Simulation summary

Compound, Case, Functional, Lowest optical phonon at the zone centre (negative if imaginary) [cm⁻¹]
ThCr2Si2-type Ni2LaAs2, ε_biax = -0.75% in the (001) plane, DFT-HSE06, 56.60
1T-palladium diselenide, -, DFT (LDA), 115.7